AFQMC on cohesion (with the RPA's size correction) gives Zn2PN3 (space group Cmc21, no. 36) a cohesive energy from auxiliary-field quantum Monte Carlo of 4.02 eV atom⁻¹ and a correlation fraction of the cohesive energy (E_coh^corr/E_coh) of 51 %.
r2SCAN+U gives MoP2O7 (space group C2, no. 5) a rigidity modulus of 50 GPa and an E-modulus of 134 GPa.
PBEsol+DMFT at 600 K with a fixed double counting predicts that Ni2SnP (space group Pnma) has a smaller of the magnetic-ion shares of the valence and conduction band edge states in DMFT, taken as 0 when no gap exists or a wide band sets it of 0.00 %.
HSE gives Mg2Ta2O7 (space group P21/c, no. 14) a calculated VBM–CBM gap of 4.9 eV.
r²SCAN predicts that Y3ThFe8 (space group R3m) has a net spin moment of 1.3 Bohr magnetons per atom.
PBEsol+DMFT at 600 K with a fixed double counting predicts that D03 trimanganese silicide has a smaller of the magnetic-ion shares of the valence and conduction band edge states in DMFT, taken as 0 when no gap exists or a wide band sets it of 0.00 % and a mean persistent Mn moment (DMFT) of 1.19 μ_B.
r²SCAN gives Ta3Ga2 (space group P4/mbm) a bulk modulus B of 201 GPa.
r²SCAN predicts that Y3Ni (space group Pnma, no. 62) has a bulk modulus B of 52 GPa.
r²SCAN gives the Ra3Bi2O6 (110) surface (space group I4/mmm, no. 139) (remark: perhaps lowered by a distortion) a surface formation energy of 0.4 J/m^2.
HSE predicts that Ba3P14 (space group P21/c, no. 14) has a calculated minimum direct energy gap of 2.56 eV.
the RPA on formation and cohesion (on r2SCAN's orbitals) predicts that KGa3 (space group I-4m2, no. 119) has a formation energy in the random phase approximation of -0.19 eV atom⁻¹.
r2SCAN+DMFT at 600 K with a fixed double counting predicts that Mn5Co6Ge (space group Immm, no. 71) (double counting: fixed, kelvin: 600) has a smaller of the magnetic-ion shares of the valence and conduction band edge states in DMFT, taken as 0 when no gap exists or a wide band sets it of 0.00 %.